cooperite (PtS), -1.5% uniaxial strain along [100], other dimensions held by WC => energy relative to the unstrained cell 3.017 meV/atom, uniaxial stress, positive in tension -3.214 GPa
3R-AgInO2, +1% uniaxial strain along [11-20] by r2SCAN => energy relative to the unstrained cell 0.653 meV/atom, uniaxial stress, positive in tension 1.377 GPa
GaGeP (P3m1), +4.5% shear strain between [0001] and [11-20] by PBEsol => energy relative to the unstrained cell 6.077 meV/atom, shear stress 2.056 GPa
foordite SnNb2O6, -4.5% biaxial strain in the (001) plane by r2SCAN => energy relative to the unstrained cell 40.53 meV/atom, mean in-plane stress, positive in tension -11.53 GPa
Pt3RhCu2Al6 (I4mm), -2% biaxial strain in the (001) plane by PET-OMat-S (machine-learned potential) => energy relative to the unstrained cell 4.165 meV/atom, mean in-plane stress, positive in tension -2.083 GPa
Sr3Sc2O5S (P4/mmm), +2.25% biaxial strain in the (001) plane by AM05 => energy relative to the unstrained cell 11.76 meV/atom, mean in-plane stress, positive in tension 5.124 GPa
B20 RuGe (P213), +1% uniaxial strain along [110] by PBEsol => energy relative to the unstrained cell 1.054 meV/atom, uniaxial stress, positive in tension 2.388 GPa
NaHS (I4/m), +2.4% biaxial strain in the (001) plane, other dimensions held by r2SCAN => energy relative to the unstrained cell 2.408 meV/atom, mean in-plane stress, positive in tension 0.835 GPa
rocksaline MgMoN2, +0.8% uniaxial strain along [11-20] by PBEsol => energy relative to the unstrained cell 0.857 meV/atom, uniaxial stress, positive in tension 3.971 GPa
CaWO4 (P2/c), -0.8% biaxial strain in the (100) plane by PBEsol => energy relative to the unstrained cell 0.839 meV/atom, mean in-plane stress, positive in tension -1.341 GPa
ordered Ga0.5Al0.5P (P-4m2), +1% biaxial strain in the (001) plane, other dimensions held by PBEsol => energy relative to the unstrained cell 2.246 meV/atom, mean in-plane stress, positive in tension 1.860 GPa
MgAl2O4 spinel, +2.4% uniaxial strain along [111] by PBEsol => energy relative to the unstrained cell 5.758 meV/atom, uniaxial stress, positive in tension 8.094 GPa
Cu2Ga2Se3Te (C2), +1.2% shear strain between [100] and [010] by SevenNet-l3i5 (machine-learned potential) => energy relative to the unstrained cell 0.330 meV/atom, shear stress 0.368 GPa
scheelite-type CaMoO4 (I4_1/a), +3% biaxial strain in the (110) plane by r2SCAN => energy relative to the unstrained cell 9.983 meV/atom, mean in-plane stress, positive in tension 3.940 GPa
InGa4AlSb6 (P3m1), -1.5% uniaxial strain along [11-20] by MACE-MPA-0 (machine-learned potential) => energy relative to the unstrained cell 1.410 meV/atom, uniaxial stress, positive in tension -0.979 GPa
NaLaVO4 (P4/nmm), -2.25% uniaxial strain along [001], other dimensions held by PBEsol (remark: not the ground state; doubtful) => energy relative to the unstrained cell 2.846 meV/atom, uniaxial stress, positive in tension -3.304 GPa